DFT results

We ran DFT (r2SCAN) on C substituting for N in Ca2N [R-3m] (1 in 16) and found that its electronic DOS in a window of about ±0.4 eV centered on the Fermi energy is 0.296 states/eV per atom.
When LaPtGa2Ge [Fmm2] is calculated with MS0, the electronic DOS in a window of about ±0.4 eV centered on the Fermi energy is 0.325 states/eV per atom.
When substitutional gold on the nickel site (AuNi) (5-fold site) in YNi3Si3 [I4/mmm] (1 out of 12) is calculated with hybrid DFT (HSE06), the electronic DOS in a window of about ±0.4 eV centered on the Fermi energy is 0.277 states/eV per atom.
When a neutral vacant lanthanum site (VLa) (next to 2 Bi, 1 Co, 4 La and 3 Sn) in La4CoSnBi [P21/m] (supercell of 28 atoms) is calculated with TM, the electronic DOS in a window of about ±0.4 eV centered on the Fermi energy is 0.649 states/eV per atom.
We ran HSEsol on a neutral Mg vacancy (site 2 of 3) in Mg9LaY2 [C2/m] (36-atom cell) and found that its electronic DOS in a window of about ±0.4 eV centered on the Fermi energy is 0.721 states/eV per atom.
We ran DFT (PBEsol) on As substituting for Sb in Ba2SbTe5 [I4mm] (1 in 4) and found that its electronic DOS in a window of about ±0.4 eV centered on the Fermi energy is 0.263 states/eV per atom.
We ran OFR2 on substitutional chlorine on the carbon site (ClC) in rocksalt niobium(IV) carbide [Fm-3m] (1 out of 16) and found that its electronic DOS in a window of about ±0.4 eV centered on the Fermi energy is 0.332 states/eV per atom.
We ran r2SCAN+D3(BJ) on ordered HfTaTe0.25Se0.75 [I4mm] and found that its electronic DOS in a window of about ±0.4 eV centered on the Fermi energy is 0.545 states/eV per atom and its mixing energy relative to HfTaSe and HfTaTe in the P4/nmm structure is 3.396 meV/atom.
When a neutral vacant bismuth site (VBi) in Pt2BiSb [P-6m2] (supercell of 32 atoms) is calculated with DFT (PBEsol), the electronic DOS in a window of about ±0.4 eV centered on the Fermi energy is 0.506 states/eV per atom.
We ran DFT (PBEsol) on MnAgIn2Se4 [I-42m] and found that its electronic DOS in a window of about ±0.4 eV centered on the Fermi energy is 0.316 states/eV per atom, its spin polarisation in the vicinity of the Fermi level is -52.01 % and its largest on-site spin moment is 3.920 μ_B.
We ran HISS on Cr [Im-3m] and found that its electronic DOS in a window of about ±0.4 eV centered on the Fermi energy is 0.362 states/eV per atom.
We ran hybrid DFT (HSE06) on substitutional gallium on the aluminum site (GaAl) in MgZr6Al [P4/mmm] (1 out of 4) and found that its electronic DOS in a window of about ±0.4 eV centered on the Fermi energy is 0.718 states/eV per atom.
When Ti2ZrMoSe7Te [Pm] is calculated with r2SCAN-L, the electronic DOS in a window of about ±0.4 eV centered on the Fermi energy is 0.496 states/eV per atom.
We ran DFT (r2SCAN) on a neutral molybdenum-on-nickel antisite defect (MoNi) in MoNiCu [P-6m2] (supercell of 36 atoms) and found that its electronic DOS in a window of about ±0.4 eV centered on the Fermi energy is 0.533 states/eV per atom.
We ran rev-vdW-DF2 on Rh7In3 [P-1] and found that its electronic DOS in a window of about ±0.4 eV centered on the Fermi energy is 1.114 states/eV per atom.
We ran DFT (r2SCAN) on TiWCN [P3] and found that its electronic DOS in a window of about ±0.4 eV centered on the Fermi energy is 0.332 states/eV per atom.